Task: estimate the DFT-HSE06 result for Cu3Ir4Ni3Pt4 (P1, no. 1).
Answer: calculated band gap 0.00 eV

Q: What does AM05 give for the point defect V_Mo^{0} in Cr4HfMo (F-43m, no. 216) (24-atom cell, chemical potentials of the pure elements) (remark: doubtful: it includes the strain energy of another functional's geometry)?
A: The formation energy is 4.56 eV.

Task: estimate the MS-B86bl result for the (11-20) face of CoPd3 (R-3m, no. 166) (8.1 Å thick film).
Answer: net magnetic moment 0.78 μB per atom

Q: What does DFT-r2SCAN give for the point defect V_Ge^{0} (site 7 of 12) in Ge12SiSn (R3m, no. 160) (42-atom cell, chemical potentials of the pure elements) (remark: doubtful)?
A: The formation energy is 2.76 eV.

Task: estimate the SevenNet-l3i5 (machine-learned potential) result for Al2MoNb (P4mm, no. 99).
Answer: bulk modulus 161 GPa

Task: estimate the DFT-r2SCAN result for the point defect V_Na^{0} (site 1 of 2) in AgI6Na2Y (R3, no. 146) (supercell of 30 atoms).
Answer: mean outward shift of the defect site's first shell of neighbours -0.091 Å and largest shift of a host atom 1.486 Å

Q: What does HISS give for the (110) face of Ca4S5Sr (C2/m, no. 12) (11.4 Å thick film)?
A: The calculated band gap is 3.25 eV.

Q: What does DFT-HSE06 give for the point defect Mg_Ge in cristobalite-like germanium diselenide (I-42d, no. 122) (x_Mg = 10%) (remark: doubtful: the cell's symmetry or starting geometry may have kept it from a lower structure)?
A: The calculated widest gap near the Fermi level is 1.771 eV, the calculated gap between filled and empty levels is 0.000 eV, the net spin moment of the cell is 0.252 μB and the largest spin moment on one atom is 0.037 μB.
Experiment gives undoped GeSe2 (amorphous) an optical gap of 2.24 eV (298 K, approximate).